crystal  space group  system  method  remark  result
Ti₄MnRh₃(110)  P4/mmm  t_film = 4.2 Å  PBEsol  -  work function 4.29 eV
CaPdPtGe2  I-4m2  (100) surface, 6.4 Å film  r²SCAN  -  work function 3.97 eV
Al₂Se₃  P3m1  neutral Alᵢ center, Se-rich limit, 45-atom supercell  MACE-MPA-0 (machine-learned potential)  doubtful: it includes the strain energy of another functional's geometry  formation energy 2.91 eV
Ti3MoCo2Ge3  Amm2  -  PBEsol  -  formation energy -0.62 eV per atom
Ta4Ga2C  -  (100) film, about 7 Å thick (on the ordered crystal's own axes), with Zr for the outermost Ta  rMS-RPBEl  -  density of states within about 0.2 eV of the Fermi level 0.690 states/eV per atom
Hf₃AlC  Cmcm  N_C center, 1 out of 6  r²SCAN  -  density of states within about 0.4 eV of the Fermi level 0.490 states/eV per atom
RuCuO₄  Pnc2  neutral Cu_Ru center, 24-atom supercell  PBEsol  -  density of states within about 0.4 eV of the Fermi level 0.649 states/eV per atom
AlOCl  -  nanosheet  HSE06  -  ionization energy 9.12 eV